Computed values

With scalar-relativistic PBE0, we obtain for an isolated pair of neutral Li and V atoms (lowest electronic state found, relative to the separate atoms) (remark: not checked against measurements) an interaction energy (0.3 Å apart) of 694.6 eV, an interaction energy (0.35 Å apart) of 475.6 eV, an interaction energy (0.4 Å apart) of 336.2 eV, an interaction energy (0.45 Å apart) of 245.1 eV, an interaction energy (0.5 Å apart) of 183.9 eV and an interaction energy (0.6 Å apart) of 110.6 eV.
Calculations on a parallel bilayer of Bi2Se3 on InSe in AbbA BcAbC stacking (site order bottom to top, uppercase = anion, coherently strained layers) with rev-vdW-DF2 (remark: not checked against measurements) yield an electrostatic potential step (vacuum above minus below) of -18.7 mV, an interlayer shear mode of rigid layers of 12.0 cm-1 and an interlayer breathing mode of rigid layers of 21.6 cm-1.
With HSE06 ΔSCF on r2SCAN+rVV10 geometries, we obtain for a C atom (in C3H7Cl2Si; bonded to 3 H and C) of the adsorbed product of the step Si-H* + Si(nPr)Cl3 → Si-Si(nPr)Cl2* + HCl on H-covered Si(100)-p(2×1) with all dimers doubly occupied (one H per dimer Si) (adsorbate coverage of 0.85 per nm²) (remark: its lab check passed, but had no case like this; the product may have lower forms) a core-level C 1s binding energy (from the vacuum level of the adsorbate-free surface, calibrated to one measured line) of 289.33 eV.
With DFT-r2SCAN, we obtain for interstitial H in amorphous In-Zn oxide (In:Zn = 1:5) (mean over O sites bonded to 3 In + 1 Zn) (remark: a learned potential made the glass; not checked against measurements) an energy relative to the average O site (charge +1) of 0.09 eV.